First-principles data

Formula; Symmetry; Functional; Result
KNaV₂O₆; No. 5; r²SCAN+U; density 2.80 g/cm3
ZrOsSi; No. 189; DFT (r2SCAN); "density 10.75 g/cm3; energy relative to the most stable decomposition products 14 meV/atom; E_coh per atom 7.06 eV per atom; DOS at E_F 0.44 per eV per atom"